Calculated properties

r2SCAN+rVV10 run on Ba3SbP (space group Cmmm, #65) finished: linear pressure coefficient of Eg = -15.8 meV/GPa, calculated V(dE_g/dV) = 0.46 eV, calculated volume deformation potential of the minimum direct band gap = 0.46 eV, bulk modulus of elasticity = 29.1 GPa